First-principles data

compound  system  functional  remark  bond dissociation energy at 0 K [eV]
gas-phase dissociation TiCl(OMe) → Ti(OMe) + Cl  -  B2GP-PLYP-D3(BJ)//ωB97X-D3(BJ)  not checked against measurements; a ground state's spin is unsure  5.38
gas-phase dissociation CF3C≡CH → CF2CCH + F  parent molecule: 3,3,3-trifluoropropyne  PBE0-D3(BJ)//ωB97X-D3(BJ)  not checked against measurements  4.71
gas-phase dissociation Mo(EtCp)(CO)2(NO) → Mo(CO)2(NO) + EtCp  -  B2GP-PLYP-D3(BJ)//ωB97X-D3(BJ)  not checked against measurements; the double hybrid and the other functionals disagree; spin-contaminated  6.08
removal of one hydrogen atom from an isolated SeH(SH) molecule to leave Se(SH)  -  ωB97M-V//ωB97X-D3(BJ)  not checked against measurements  2.83
the gas-phase dissociation Ru(C2Me2)(CO)3 → Ru(C2Me2)(CO)2 + CO  C2Me2: 2-butyne  r2SCAN-D4//ωB97X-D3(BJ)  not checked against measurements  1.66
removal of one bromine atom from an isolated AlBr3(CO) molecule to leave AlBr2(CO)  -  CCSD(T)//ωB97X-D3(BJ)  not checked against measurements  4.38
gas-phase dissociation Al(iPr)3 → Al(iPr)2 + iPr  -  r2SCAN-D4//ωB97X-D3(BJ)  not checked against measurements  2.67
the gas-phase dissociation ScI2 → ScI + I  -  r2SCAN-D4//ωB97X-D3(BJ)  not checked against measurements; a ground state's spin is unsure  3.53